## HfTi4Al (Cmmm)
r²SCAN results
DOS(EF) (with SOC): 1.20 per eV per atom
cohesion energy calculated with SO coupling: 4.84 eV/atom

## monoclinic Bi4O11V2 (#8)
r²SCAN shifted to the HSE06 gap results
refractive index at 589 nm for light polarized at 50° to a: 2.32
refractive index at 589 nm for light polarized along b: 2.33
refractive index at 589 nm at 39° to the c axis: 2.34
experiment: Bi2VO5.5 (alloy): refractive index = 2.4 (film, at 532 nm)

## rhombohedral Ce3Na4S8Tb (#166)
r²SCAN results
first-neighbor distance r(Tb–S): 2.79 Å
first-neighbor distance r(Ce–S): 2.85 Å
first-neighbor distance r(Na–S): 2.95 Å

## tetragonal C2La2W (#136)
r²SCAN results
K0: 122 GPa

## monoclinic Br9Cs3Pu2Rb (#12)
HSE06 results
calculated band-gap energy: 0.00 eV

## trigonal InY2Zn6 (#164)
r²SCAN results
colour parameter L*: 80
redness (a*): 1
CIE b*: 3
CIELAB chroma C*: 3

## tetragonal Au4Ba5Mg4 (#87)
r²SCAN results
DOS at the Fermi level: 0.74 per eV per atom

## orthorhombic Ru4ScZr3 (#47)
r²SCAN results
average partial charge on scandium by Bader partitioning: 1.54 e
average partial charge on zirconium by Bader partitioning: 1.55 e
average partial charge on ruthenium by Bader partitioning: -1.55 e

## tetragonal AlNbNi6 (#123)
r²SCAN results
second-order elastic constant C11: 320 GPa
second-order elastic constant C12: 160 GPa
second-order elastic constant C13: 171 GPa
second-order elastic constant C33: 303 GPa
second-order elastic constant C44: 146 GPa
second-order elastic constant C66: 136 GPa

## hexagonal Au2Nb (#191)
r²SCAN results
ε1 at 633 nm: -8.2
imaginary part of the relative permittivity at 633 nm: 42

## orthorhombic AgBr5GeK2 (#36)
r²SCAN+rVV10 shifted to the HSE06 gap results
static refractive index n(0): 1.99
high-frequency relative permittivity: 3.95
refractive index n (λ = 589 nm): 2.06
long-wavelength birefringence: 0.038
birefringence (λ = 589 nm): 0.046
Abbe's number: 18

## RhIrZn6 (Pmm2)
r²SCAN results
remark: metallic, and in good metals electrons carry most of the heat
B/G ratio: 3.31
longitudinal sound velocity: 4.48 km s⁻¹
shear wave velocity: 2.08 km s⁻¹
mean acoustic wave velocity: 2.34 km s⁻¹
characteristic Debye temperature Θ: 292 K
κ_min: 0.84 W/m-K